{"formula": "sodium acid fluoride", "sg": "R-3m", "xc": "r²SCAN+D4", "computed smallest direct gap [eV]": 7.997}
{"formula": "scandium aluminum nitride Sc2AlN3", "sg": "P-3m1", "case": "uniaxial [11-20] strain of -1%", "xc": "HSE06", "computed smallest direct gap [eV]": 2.374}